{"compound": "hydroxylated m-HfO₂(1̄11) with 2.3 terminal and 2.3 bridging OH groups per nm²", "system": "band of the O-H stretch of hydrogen-bonded OH bonded to two Hf (2 modes per cell) at the reacting site before the step O-H* + Si(nPr)Cl3 → O-Si(nPr)Cl2* + HCl, computational cell 1.3 nm² in area", "method": "PBEsol", "remark": "such values missed their lab check in r2SCAN+rVV10", "intensity-weighted band center in the harmonic approximation [cm^-1]": 2684}
{"compound": "the gas-phase dissociative ionization e⁻ + Sc(NH2)(NEtMe)2 → Sc(NH2)(NEtMe) + NEtMe⁺ (rearranged) + 2 e⁻", "method": "B2GP-PLYP-D3(BJ)//ωB97X-D3(BJ)", "remark": "not checked against measurements", "minimum energy thermochemically required for the reaction at 0 K [eV]": 8.96}